First-principles data

compound	case	theory	remark	energy difference from 0.5 B1 CaO + 0.5 B1 BaO [meV per formula unit]
rock-salt CaO supercell with 8 of its 16 Ca atoms replaced by Ba	one quasi-random cell, stress-free	GGA-PBEsol	not checked against measurements	205.8